formula & symmetry & case & functional & result \\
\hline
Si2 Ta1 & P3212, no. 153 & Pt(Si), on 1 of 18 sublattice sites & r2SCAN+D3(BJ) & DOS within ~0.4 eV of E_F 0.290 states/eV per atom \\
Ir1 Ru1 Sc1 Ta1 & F-43m, no. 216 & - & HSE06 & DOS within ~0.4 eV of E_F 0.655 states/eV per atom \\
cubic perovskite BaMoO3 & Pm-3m & As substituting for O, 1 in 24 & PBEsol & DOS within ~0.4 eV of E_F 0.373 states/eV per atom \\
Mn2CuGe & P4/mmm & neutral Cu-on-Mn antisite, 32-atom cell & r2SCAN & DOS within ~0.4 eV of E_F 0.618 states/eV per atom; near-E_F spin polarization -29.13 %; net spin magnetisation per cell 50.17 μB; largest atomic spin magnetic moment 3.677 μB \\